| Formula | Space group | Method | Remark | Highest zone-center phonon [cm-1] |
|---|---|---|---|---|
| ZrMoSi2 | #11 | PET-OMat-S (machine-learned potential) | doubtful: it relaxed to a cell whose proportions differ from the given one's by over 8%; without LO-TO splitting | 423 |